First-principles data

r2SCAN meta-GGA gives SbSc (#194) (under an applied pressure of 2 GPa) a density of states within about 0.2 eV of the Fermi level of 0.190 states/eV per atom, a mean Fermi velocity of 5.047 10⁵ m/s, a Drude plasma energy (mean over directions) of 2.367 eV, a Drude plasma energy (in the basal plane) of 2.511 eV, a Drude plasma energy (along c) of 2.049 eV and a resistivity times mean free path, ρλ (mean over directions) of 52.52 10⁻¹⁶ Ω m².

DFT (PBEsol) gives Ge5C (Imm2) a density of states within about 0.2 eV of the Fermi level of 0.078 states/eV per atom.

HSE06 hybrid DFT gives Ba2CuAgC (P4/mmm) a density of states within about 0.2 eV of the Fermi level of 0.340 states/eV per atom.

HSE06 hybrid DFT gives Ga2LaYZn2 (#164) a density of states within about 0.2 eV of the Fermi level of 0.401 states/eV per atom.

HSE06 hybrid DFT predicts that Ag4PdSr (#187) (biaxially strained by -1% in the (10-10) plane) has a density of states within about 0.2 eV of the Fermi level of 0.271 states/eV per atom, an energy relative to the unstrained cell of 1.751 meV/atom and a mean in-plane stress, positive in tension of -1.355 GPa.

optB86b-vdW+SOC predicts that L12 Pd3Pt (#221) has a density of states within about 0.2 eV of the Fermi level of 1.796 states/eV per atom.

HSE06 hybrid DFT gives NiS2 (#164) (cell parameters taken from NiSe2) a density of states within about 0.2 eV of the Fermi level of 0.321 states/eV per atom and a mean Fermi velocity of 3.186 10⁵ m/s.

r2SCAN meta-GGA gives Al3MgZn2 (#65) (cell parameters taken from MgZn2Ga3) a density of states within about 0.2 eV of the Fermi level of 0.339 states/eV per atom.

DFT (PBEsol) gives CaSbSn2 (#123) a density of states within about 0.2 eV of the Fermi level of 0.507 states/eV per atom.

r2SCAN meta-GGA predicts that NiCu3Ag2 (P-3m1) has a density of states within about 0.2 eV of the Fermi level of 0.446 states/eV per atom.

r2SCAN meta-GGA predicts that LuScSe2 (#160) has a density of states within about 0.2 eV of the Fermi level of 0.322 states/eV per atom, a mean Fermi velocity of 3.070 10⁵ m/s, a Drude plasma energy (mean over directions) of 2.022 eV, a Drude plasma energy (along c) of 1.767 eV, a resistivity times mean free path, ρλ (mean over directions) of 43.72 10⁻¹⁶ Ω m² and a resistivity times mean free path, ρλ (in the basal plane) of 40.27 10⁻¹⁶ Ω m².

DFT (PBEsol) predicts that AsGe2PRu4Sr2 (#38) (biaxially strained by +1% in the (100) plane) has a density of states within about 0.2 eV of the Fermi level of 0.448 states/eV per atom, an energy relative to the unstrained cell of 2.279 meV/atom and a mean in-plane stress, positive in tension of 1.952 GPa.

DFT-LDA predicts that AsIn3S2 (#71) (cell parameters taken from Sc3AsS2) has a density of states within about 0.2 eV of the Fermi level of 0.250 states/eV per atom.

HSE06 hybrid DFT gives C2CuGaZr4 (#187) a density of states within about 0.2 eV of the Fermi level of 0.407 states/eV per atom.

HSE03 predicts that Nb4Si4TaTi (#83) (biaxially strained by +1% in the (001) plane) has a density of states within about 0.2 eV of the Fermi level of 0.445 states/eV per atom, an energy relative to the unstrained cell of 4.011 meV/atom and a mean in-plane stress, positive in tension of 3.946 GPa.

WC gives NbP (#160) a density of states within about 0.2 eV of the Fermi level of 0.738 states/eV per atom and a mean Fermi velocity of 3.695 10⁵ m/s.